Calculated properties

1. amorphous SiO<sub>2</sub> with 4.1 F/nm², etch step (*O)2SiF2 + F(g) → (*O)SiF3 + *O• (F• breaking the Si-O back bond, from the Si side), site with one Si atom initially bonded to two F (1.56, 1.58 Å) and two O (1.60, 1.61 Å), 1.45 nm² surface cell: r2SCAN+rVV10 (remark: not checked against measurements; one patch of a glass that a learned potential made; one site of one small amorphous model; the surface is metastable, as it has a lower form) binding energy of the reactant on the surface before reaction (negative if bound) -0.43 eV, product energy with respect to the separated reactants -0.58 eV, E<sub>rxn</sub> at the lowest-energy site found, separated reactants → product -0.86 eV